DFT results

Within PET-MAD-S 1.6 (machine-learned potential), BeHg2ZnTe4 (R3m) is found to have a heat of formation of -0.31 eV/atom.

Within SevenNet-0 (machine-learned potential), RbBiSTe (R3m) is found to have a heat of formation of -0.70 eV/atom.

Pb3S2Te (Immm) was studied in DFT (r2SCAN), where its heat of formation equals -0.58 eV/atom.

Within DFT (r2SCAN), Sc5YN6 (P4/mmm) is found to have a heat of formation of -2.14 eV/atom.

Within hybrid DFT (HSE06), Ta3Nb3W4Mo4 (Cmmm) (remark: doubtful: it includes the strain energy of another functional's geometry) is found to have a heat of formation of -0.06 eV/atom.

W2Ru4IrPt (P1) was studied in DFT (r2SCAN), where its heat of formation equals -0.25 eV/atom.

SbAsTe3 (C2/m) was studied in r²SCAN+rVV10 (remark: doubtful: it includes the strain energy of another functional's geometry), where its heat of formation equals -0.05 eV/atom.

Within rev-vdW-DF2, Mo2TiSe3Te3 (P3m1) is found to have a heat of formation of -0.43 eV/atom.

K2CdZnF6 (Fm-3m) was studied in PET-MAD-S 1.6 (machine-learned potential), where its heat of formation equals -2.79 eV/atom.

Within rev-vdW-DF2, TiV2S6 (P-31m) is found to have a heat of formation of -1.16 eV/atom.

Within DFT (r2SCAN), ordered PtSn0.5Si0.5 (P2_1/m) is found to have a heat of formation of -0.62 eV/atom.

Within RPA@r²SCAN, LiRhS2 (R-3m) (remark: doubtful: it includes the strain energy of another functional's geometry) is found to have a heat of formation of -0.95 eV/atom.

ZrVMo2N4 (P3m1) was studied in DFT (LDA) (remark: doubtful: it includes the strain energy of another functional's geometry), where its heat of formation equals -1.16 eV/atom.

Cd2InTaO6 (R3) was studied in DFT (PBEsol), where its heat of formation equals -1.87 eV/atom.

Li2Nb2SeS5 (Cm) was studied in WC (remark: doubtful: it includes the strain energy of another functional's geometry), where its heat of formation equals -1.14 eV/atom.

Within DFT (r2SCAN), Cd6S2SeTe3 (P3m1) is found to have a heat of formation of -0.63 eV/atom.